Computed values

Formula	Space group	System	Functional	Result
Ag1 Zn2 Zr1	Fm-3m, cubic	Al_Zn defect, on 1 of 16 sublattice sites	PET-OMAD-S (machine-learned potential)	ΔE_sub 0.12 eV
Au2 In1 La1	P6_3/mmc, hexagonal	(10-10) slab, 12.5 Å thin film	HSE06	theoretical bandgap 0.00 eV